| crystal | system | functional | remark | C_Q(¹⁷O) [MHz] | ηQ |
|---|---|---|---|---|---|
| amorphous In-Zn-O with In:Zn = 1:2 | O atom (neighbours Zn at 1.98 Å (which has 4 O), Zn at 2.01 Å (3 O), In at 2.14 Å (6 O), In at 2.15 Å (6 O); 2.64 Å from the defect) at an O vacancy holding one H (charge -1; as H on metal; the missing O was bonded to 4 Zn; nearest metals Zn at 1.7 Å, Zn at 1.7 Å, Zn at 1.9 Å, Zn at 2.3 Å and Zn at 3.2 Å) | LAK on r2SCAN geometries | such values missed their lab check; a learned potential made the glass; it may ionize in a larger cell; metals trap two of the electrons, and in HSE06 such forms are almost never as stable as charge +1 | 1.79 | 0.34 |